Calculated properties

Formula & Case & Functional & Remark & Shift of the vacuum level from the unmodified surface (against the potential deep in the slab) [eV] \\
\hline
Si$_{0.5}$Ge$_{0.5}$(100)(2×1) with one H on each dimer atom and 3.3 HF per nm² adsorbed onto it & 1.23 nm² cell & r2SCAN+rVV10 & a rebuilt layer, which a real surface needn't reach; one random arrangement of the alloy; this method missed its lab check on level shifts & 0.50 \\
initially bare α-Al2O3(1-102), after adsorbing 6.6 HBr per nm² & 1.22 nm² cell & RPBE//r2SCAN+rVV10 & a rebuilt layer, which a real surface needn't reach & 1.83 \\
H-covered 4H-SiC(0001) face (H:Si = 1:1 in the top layer) after 9.2 H per nm² are replaced by Br & 0.98 nm² cell & r2SCAN+rVV10 & a rebuilt layer, which a real surface needn't reach; on the hexagonally stacked one of this polytype's two terraces; this method missed its lab check on level shifts & 0.31 \\
initially bare anatase TiO2(001), after replacing 5.5 O per nm² by S & 1.28 nm² cell & r2SCAN+rVV10 & the starting surface has a lower form & 1.36 \\
bare In$_{0.5}$Ga$_{0.5}$As(110) following chlorine adsorption, 2.7 × 10¹⁴ cm⁻² Cl added & 1.46 nm² cell & RPBE//r2SCAN+rVV10 & a rebuilt layer, which a real surface needn't reach; r2SCAN+rVV10 missed its lab check on level shifts; the alloy is an ordered stand-in & 0.96 \\
Ge(100)-(2×1) slab, one OH plus one H per dimer, every OH on the same row side, after F substitution of 3.1 OH per square nanometre & 1.28 nm² cell & r2SCAN+rVV10 & this method missed its lab check on level shifts & 1.02 \\
GaN(10$\bar{1}$0) with Ga–F and N–H capping, one per top atom, after 1.0 N per nm² have each given way to 3 F & 0.99 nm² cell & RPBE//r2SCAN+rVV10 & a rebuilt layer, which a real surface needn't reach & 0.33 \\
hydroxylated (111) face of MgO carrying 13.1 bridge-bonded OH groups per square nanometer, onto which 1.1 HCl per square nanometer have been adsorbed & 0.92 nm² cell & rev-vdW-DF2//r2SCAN+rVV10 & - & 2.27 \\
initially unpassivated silicon (111), 2×2 adatom model with rest atoms, after adsorbing 2.6 fluorine atoms per nm² & 1.53 nm² cell & RPBE//r2SCAN+rVV10 & a rebuilt layer, which a real surface needn't reach; r2SCAN+rVV10 missed its lab check on level shifts & 0.41 \\
initially bare Cu2O(111), after adsorbing 0.8 HCl per nm² & 1.24 nm² cell & RPBE//r2SCAN+rVV10 & a rebuilt layer, which a real surface needn't reach; its electronic state is in doubt & 0.08 \\
initially clean rutile SnO$_2$(110) with 0.8 O atoms per nm² each replaced by 2 Br atoms & 1.29 nm² cell & RPBE//r2SCAN+rVV10 & sensitive to the slab's thickness & 0.09 \\
bare GaAs(110) following fluorine adsorption, 17.7 × 10¹⁴ cm⁻² F added & 1.35 nm² cell & HSE06//r2SCAN+rVV10 & a rebuilt layer, which a real surface needn't reach; r2SCAN+rVV10 missed its lab check on level shifts & 1.47 \\
hydroxylated monoclinic ZrO2(001), with 7.5 bridging OH per nm², after adsorbing 5.6 HCl per nm² & 1.07 nm² cell & r2SCAN+rVV10 & a rebuilt layer, which a real surface needn't reach & 1.70 \\
α-quartz SiO2(0001) with 9.7 F per nm², after adsorbing 1.4 HF per nm² & 1.44 nm² cell & rev-vdW-DF2//r2SCAN+rVV10 & a rebuilt layer, which a real surface needn't reach & -0.18 \\
restructured clean β-Si$_3$N$_4$(0001) after a surface hydrogen uptake of 9.3 atoms nm⁻² & 1.50 nm² cell & rev-vdW-DF2//r2SCAN+rVV10 & a rebuilt layer, which a real surface needn't reach & -1.15 \\
hydroxylated bixbyite Y$_2$O$_3$(111) slab with 3.1 OH_br per nm² plus 1.0 adsorbed HF per nm² & 1.94 nm² cell & HSE06//r2SCAN+rVV10 & a rebuilt layer, which a real surface needn't reach & -0.12 \\